{"formula": "C2 on the (321) surface of molybdenum precovered with 18.9 oxygen atoms per nm²", "case": "1.11 nm² cell", "xc": "rev-vdW-DF2", "remark": "the surface itself rearranges; the layer rearranges into a higher form than its reference, and a lower one may exist; an adsorbed state may be short-lived; the layer has a lower arrangement that the search missed; may include a further rebuilding of the surface", "shortest C–Mo bond length between adsorbate and surface [Å]": 2.04, "carbon–carbon bond length in the adsorbate [Å]": 1.34}